First-principles data

Task: estimate the r2SCAN result for Ge₃Si₃C₂ [Pmm2] (at p = 1.5 GPa) (remark: doubtful: the gap is so narrow that the bands may be crossed or inverted).
Answer: computed band gap 0.05 eV

Task: estimate the optB88-vdW result for PdAl [P213] (-1% biaxial strain in the (001) plane).
Answer: computed band gap 0.00 eV